DFT results

According to DFT-r2SCAN, Mg5HgO6 (Amm2) (remark: without LO-TO splitting) has a highest Γ-point phonon frequency of 652 cm⁻¹.